Simulation summary

Rb2SeBr6 in Fm-3m, lattice parameters set to Rb2SeCl6 values / PET-MAD-S 1.6 (machine-learned potential) / bulk modulus: 36 GPa
HfIr in P4/mmm / PET-OMat-S (machine-learned potential) / bulk modulus: 203 GPa
Sc5Sb4Se in I4/m / DFT-PBEsol / bulk modulus: 75 GPa
Sr2In in P-62m / HSE12 / bulk modulus: 22 GPa